Q: What does optB88-vdW//rev-vdW-DF2 give for CH₂CHCHNC on δ-Ni₂Si(100), Ni-terminated, in the b < a < c axis setting (remark: the same calculation in rev-vdW-DF2 missed its lab check)?
A: The formation energy referenced to gas-phase CH₄, NH₃ and H₂ is 4.78 eV.

Task: estimate the r²SCAN result for the F_O defect in amorphous InGaZnO₄ with a low mass density of 5.53 g cm⁻³ (at an O site originally bonded to In at 2.13 Å, In at 2.16 Å, In at 2.22 Å, In at 2.34 Å, Fermi level at the conduction band minimum, against ½F2 and ½O2) (remark: a learned potential made the glass; not checked against measurements; one site in one model; the ion has left its site, so it's more like an interstitial near a neutral vacancy; includes a lasting rearrangement of the glass).
Answer: charged-state formation energy (q = -1) -0.26 eV

Task: estimate the DD-PBE0 result for self-trapped holes (a peroxide at charge +2) in amorphous In-Ga oxide (In:Ga = 1:1) (on atoms within a few Å of an O site at the top of the valence band, originally bonded to Ga at 1.85 Å, In at 2.06 Å, In at 2.16 Å, Fermi level at the conduction band minimum, against the perfect film) (remark: a learned potential made the glass; not checked against measurements, and a related check on crystals missed; a single hole may be bound too weakly; one site in one model).
Answer: charged-state formation energy (q = +1) 2.42 eV

Task: estimate the HISS result for O interstitial near the amorphous SiO₂/amorphous InGaZnO₄ interface (2.9 Å into the amorphous InGaZnO4 from interface 2, bonded to 2 O + 1 Zn at charge +2, bonded to 1 In + 1 Si + 2 Zn at charge -2, Fermi level at the VBM of amorphous InGaZnO4, against O2 molecules) (remark: one site in one model; not checked against measurements).
Answer: ΔH_f (q = +2) -1.94 eV and ΔH_f (q = 0) 0.77 eV

Task: estimate the r2SCAN+rVV10//rev-vdW-DF2 result for CCCC adsorbate on IrSi(011) with Si termination, indexed with axes b < a < c (remark: the same calculation in rev-vdW-DF2 missed its lab check).
Answer: formation energy relative to CH₄(g) and H₂(g) 8.88 eV

Q: What does DD-PBE0 give for Cl occupying the oxygen site in amorphous 1:3:2 In-Ga-Zn oxide (at an O site originally bonded to Ga at 1.82 Å, Zn at 1.99 Å, Zn at 2.00 Å, Zn at 2.02 Å, Fermi level at the conduction band minimum, against ½Cl2 and ½O2) (remark: a learned potential made the glass; not checked against measurements; one site in one model; includes a lasting rearrangement of the glass)?
A: The charged-state formation energy (q = -1) is 2.56 eV.

Q: What does rev-vdW-DF2 give for atomic C on the mixed Hf/N-terminated HfN(100) surface (remark: this method missed its lab check; the program warned about an electronic state)?
A: The formation energy relative to CH₄(g) and H₂(g) is 2.64 eV.

Q: What does rev-vdW-DF2 give for Mo(PF₃)₅ on N-precovered Mo(110) (4.6 N/nm²) (1.75 nm² cell) (remark: this method missed its lab check on clean surfaces; the layer rearranges into a higher form than its reference, and a lower one may exist; an adsorbed state may be short-lived; the search may have missed a lower arrangement of the layer)?
A: The E_form using solid Mo and HF, PH₃ and H₂ gases as references is -11.08 eV.

Task: estimate the HSE06 (relaxed in HSE06) result for interstitial fluorine in amorphous Ga₂O₃ (at a site where it rests at charge -1 as a fluoride ion, with F bonded to Ga at 1.83 Å, Ga at 2.23 Å, Fermi level at the conduction band minimum, against ½F2) (remark: a learned potential made the glass; not checked against measurements; one site in one model).
Answer: charged-state formation energy (q = -1) -4.03 eV

Task: estimate the optB88-vdW//rev-vdW-DF2 result for Ru(cyclo[CCHCHCHCHCH])(chd) adsorbed on Ru(10-11) (chd: 1,3-cyclohexadiene) (remark: the same calculation in rev-vdW-DF2 missed its lab check).
Answer: ΔE_f (vs. Ru(s), CH₄(g), H₂(g)) 9.44 eV

Task: estimate the optB88-vdW//rev-vdW-DF2 result for the Si-terminated MoSi₂(101̄1) slab (hexagonal bulk structure) with SiI adsorbed (remark: the same calculation in rev-vdW-DF2 missed its lab check).
Answer: formation energy referenced to gas-phase SiH₄, HI and H₂ -1.70 eV

Task: estimate the HSE result for a-Al₂O₃/a-InGaZnO₄ interface with a nearby oxygen vacancy (3.9 Å into the amorphous InGaZnO4 from interface 2, at a site bonded to 3 Ga + 1 Zn, Fermi level at the VBM of amorphous InGaZnO4, against O2 molecules) (remark: one site in one model; not checked against measurements).
Answer: ΔH_f (q = 0) 4.01 eV

Task: estimate the r2SCAN+rVV10//rev-vdW-DF2 result for CH3CH2CH2C adsorbed on Pt(111) (remark: the same calculation in rev-vdW-DF2 missed its lab check).
Answer: formation energy relative to CH₄(g) and H₂(g) 2.01 eV

Task: estimate the HSE result for F occupying the oxygen site in amorphous 5:1:3 In-Ga-Zn oxide (at an O site originally bonded to In at 2.07 Å, Zn at 2.15 Å, In at 2.23 Å, In at 2.34 Å, Fermi level at the conduction band minimum, against ½F2 and ½O2) (remark: a learned potential made the glass; not checked against measurements; one site in one model; may include the glass's own relaxation; includes a lasting rearrangement of the glass).
Answer: charged-state formation energy (q = -1) 0.30 eV

Q: What does HSE give for oxygen vacancy near the SiO₂/Si(001) interface (5.4 Å into the amorphous SiO2 from interface 2, at a site bonded to 2 Si, Fermi level at the VBM of Si, against O2 molecules) (remark: one site in one model; not checked against measurements)?
A: The ΔH_f (q = 0) is 4.83 eV.

Q: What does HSE06 (relaxed in HSE06) give for an interstitial O2 molecule in amorphous In-Ga-Zn oxide (In:Ga:Zn = 2:1:1) (at a site beside a void where it rests at charge 0 as a triplet O2 molecule, with O bonded to In at 2.54 Å, In at 2.57 Å, and O bonded to no metal, Fermi level at the conduction band minimum, against O2 gas) (remark: a learned potential made the glass; not checked against measurements, and a related check on crystals missed; without dispersion; one site in one model)?
A: The charged-state formation energy (q = 0) is 1.73 eV and the charged-state formation energy (q = -1) is 0.76 eV.